CCl3F3Ge (C2/m), on the lattice of CCl3F3Si by HSE06+D3(BJ) (remark: doubtful) → mean electron mass 2.08 electron masses
Mo<sub>3</sub>C<sub>2</sub> (Cmcm) by r2SCAN meta-GGA → density of states within about 0.2 eV of the Fermi level 0.398 states/eV per atom
LaNiAl (C2/m) by HSEsol → calculated band gap 0.0 eV [lab value: LaNiAl (phase not stated): band gap 0 eV (a metal, no gap)]
Zn<sub>3</sub>NbAu<sub>4</sub> (P4/mmm) by HSE06 hybrid DFT → calculated band gap 0.0 eV